Simulation summary

Task: estimate the DFT (PBEsol) result for WNi3 [Pm-3n] (remark: without LO-TO splitting).
Answer: top optical phonon 422 cm-1